When orthorhombic ordered Ba0.5Sr0.5Fe2Se3 in Amm2 (ferromagnetic (001) sheets with alternating magnetization) is calculated with PBE, the volume is 25 Å³/atom.

When rhombohedral ordered Sn0.75Si0.25O2 in R-3 (under biaxial strain of +1% in the (0001) plane) is calculated with MACE-MPA-0 (machine-learned potential), the volume is 11 Å³/atom.

When cubic Ag-Pt compound Ag3Pt in Pm-3m (under biaxial strain of +1.5% in the (001) plane) is calculated with EAM (force field), the volume is 16 Å³/atom.

We ran PBE on γ′-AlNi3 in Pm-3m and found that its volume is 11 Å³/atom.